Within LAK on r²SCAN geometries, an O atom (bonded to 2 In and 2 Zn; 2.80 Å from the defect) at an O vacancy (charge 0; the missing O was bonded to 1 In, 1 Ga and 1 Zn; nearest metals Ga at 1.6 Å, In at 1.8 Å, Zn at 1.9 Å, Zn at 3.1 Å and Zn at 3.1 Å) in low-density amorphous InGaZnO₄ (5.53 g/cm³) (remark: such values missed their lab check; a learned potential made the glass; includes a lasting rearrangement of the glass) is found to have a ¹⁷O quadrupolar coupling constant C_Q of 1.73 MHz. Within DFT-PBEsol, rock-salt Al₀.₆₇Sc₀.₃₃N with 12.5% Hf substitution and 4.17% compensating cation vacancies (both per cation site) (no applied stress, one SQS realization with cell contents Al₂₄Sc₁₆Hf₆N₄₈) (remark: not checked against measurements) is found to have a unit-cell dimension a of 4.289 Å.